Simulation summary

| Formula | Case | Method | Ir-C distance (breaking bond) [Å] | Ir-C Mayer bond order (breaking bond) | H-N distance (breaking bond) [Å] | H-N Mayer bond order (breaking bond) | Ir-N distance (forming bond) [Å] | Ir-N Mayer bond order (forming bond) |
|---|---|---|---|---|---|---|---|---|
| transition state of the gas-phase protolysis Ir(EtCp)(CO)2 + N2H4 → Ir(NH2NH)(CO)2 + EtCpH | singlet path; EtCpH: 1-ethylcyclopentadiene | ωB97X-D3(BJ) | 2.38 | 0.62 | 1.69 | 0.15 | 2.06 | 0.71 |